Simulation summary

* Si-I, (Au_Si + F_i) complex, total magnetic moment 2 μB for q = 0 and 1 μB for q = -1: r²SCAN + one-dimensional multiphonon theory with HSE06 coupling (remark: it has rearranged away from the named sites; the spin is unsure; a lower electronic state was found; one vibration describes it poorly; such values missed their lab check badly, and real capture can be far faster) direct nonradiative multiphonon electron capture cross section at room temperature, initial charge state 0 2.4e-14 cm²
* wurtzite GaN (P63mc), Ag on Ga's site, net spin 1 μB at charge -1 and 0 μB at charge -2, in a metastable form at charge -1: HISS + one-dimensional multiphonon theory with HSE06 coupling (remark: from an extrapolated curve; other routes probably dominate; depends on where the coupling is taken; such values missed their lab check badly, and real capture can be far faster) hole capture cross section by direct multiphonon emission at room temperature for the defect in charge state -2 6.3e-23 cm²
* 4H-SiC, C_i, spin state with total moment 2 μB for defect charge 0 and 1 μB for defect charge -1, metastable form of the defect at charge -1: DD-r²SCAN + one-dimensional multiphonon theory with HSE06 coupling (remark: the spin is unsure; such values missed their lab check badly, and real capture can be far faster) direct nonradiative multiphonon electron capture cross section at room temperature, initial charge state 0 1.7e-15 cm²
* monoclinic HfO2, (Al_Hf + H_i) complex, spin state with total moment 1 μB for defect charge -1 and 0 μB for defect charge -2, metastable form of the defect at charge -2: DD-r²SCAN + one-dimensional multiphonon theory with HSE06 coupling (remark: one charge is never the lowest (negative U); a lower electronic state was found; depends on the cell's size; such values missed their lab check badly, and real capture can be far faster) direct nonradiative multiphonon electron capture cross section at room temperature, initial charge state -1 3.9e-17 cm²
* β-Si3N4, O_N, 3-fold Si-coordinated N site, mean distance 1.74 Å, total magnetic moment 1 μB for q = -2 and 0 μB for q = -3, metastable configuration for q = -3: r²SCAN + one-dimensional multiphonon theory with HSE06 coupling (remark: it has rearranged away from the named sites; one charge is never the lowest (negative U); the repulsion is overstated; such values missed their lab check badly, and real capture can be far faster) direct nonradiative multiphonon electron capture cross section at room temperature, initial charge state -2 4.3e-21 cm²
* InGaZnO4 (P2/m, No. 10), Ga_i, ordered cations, spin moment of 1 μB in the +2 charge state and 0 μB in the +1 charge state, with the +2 state in a metastable geometry: HISS + one-dimensional multiphonon theory with HSE06 coupling (remark: one charge is never the lowest (negative U); the same atoms are lower as another defect; near or past the s-wave limit, so it only shows fast capture; such values missed their lab check badly, and real capture can be far faster) direct nonradiative multiphonon electron capture cross section at room temperature, initial charge state +2 7.3e-12 cm²